DFT results

With MACE-MPA-0+D3(BJ) (machine-learned potential), we obtain for a two-dimensional structure of K$_2$Pb$_3$C$_3$O$_9$F$_2$ (P6$_3$/mmc, hexagonal) (thickness 1 layer) a cleavage energy E$_{cl}$ of 0.40 J m⁻².